## Br⁻ + GeHBr₂⁺ ion-pair channel of gas-phase GeHBr₃ under electron impact
ωB97M-V//ωB97X-D3(BJ) results
remark: not checked against measurements
0 K thermochemical limit for the reaction: 7.90 eV

## gas-phase dissociative electron attachment e⁻ + Fe(CO)3(NMe3) → Fe(CO)3⁻ + NMe3
ωB97M-V//ωB97X-D3(BJ) results
remark: not checked against measurements; a ground state's spin is unsure
0 K thermochemical limit for the reaction: -0.02 eV

## the gas-phase dissociative ionization e⁻ + TiCl(OH)2 → TiCl(OH) + OH⁺ + 2 e⁻
r²SCAN-D4//ωB97X-D3(BJ) results
remark: not checked against measurements
0 K thermochemical limit for the reaction: 18.07 eV

## the gas-phase dissociative ionization e⁻ + Mo(CO)(PH3) → Mo(CO) + PH3⁺ + 2 e⁻
r²SCAN-D4//ωB97X-D3(BJ) results
remark: not checked against measurements; a ground state's spin is unsure; the neutral has a lower form
0 K thermochemical limit for the reaction: 10.82 eV

## the gas-phase dissociative electron attachment e⁻ + NbFCl → NbCl + F⁻
ωB97M-V//ωB97X-D3(BJ) results
remark: not checked against measurements
0 K thermochemical limit for the reaction: 3.10 eV

## gas-phase DI channel e⁻ + TeF₅ → 2e⁻ + TeF₄⁺ + F
PBE0-D3(BJ)//ωB97X-D3(BJ) results
remark: not checked against measurements
0 K thermochemical limit for the reaction: 13.76 eV

## the gas-phase dissociative ionization e⁻ + SnH2(C2H4) → SnH(C2H4) + H⁺ + 2 e⁻
B2GP-PLYP-D3(BJ)//ωB97X-D3(BJ) results
remark: not checked against measurements
0 K thermochemical limit for the reaction: 16.09 eV

## dissociative electron attachment to gas-phase Sn(SiH₃)₂ producing Sn(SiH₃)⁻ and SiH₃
CCSD(T)//ωB97X-D3(BJ) results
remark: not checked against measurements
0 K thermochemical limit for the reaction: 0.61 eV

## Cl⁺ fragment ion production via e⁻ + TaCl(OH) → Ta(OH) + Cl⁺ + 2e⁻ in the gas phase
ωB97M-V//ωB97X-D3(BJ) results
remark: not checked against measurements; a ground state's spin is unsure
0 K thermochemical limit for the reaction: 18.01 eV

## gas-phase dissociative ionization e⁻ + Mg(NH2)(NEt2) → Mg(NEt2)⁺ (rearranged) + NH2 + 2 e⁻
r²SCAN-D4//ωB97X-D3(BJ) results
remark: not checked against measurements
0 K thermochemical limit for the reaction: 10.00 eV

## gas-phase dissociative ionization e⁻ + AsH2(NHtBu) → AsH(NHtBu)⁺ + H + 2 e⁻
ωB97M-V//ωB97X-D3(BJ) results
remark: not checked against measurements
0 K thermochemical limit for the reaction: 9.55 eV

## gas-phase DI channel e⁻ + ZrCl₃I → 2e⁻ + ZrCl₂I⁺ + Cl
PBE0-D3(BJ)//ωB97X-D3(BJ) results
remark: not checked against measurements
0 K thermochemical limit for the reaction: 12.50 eV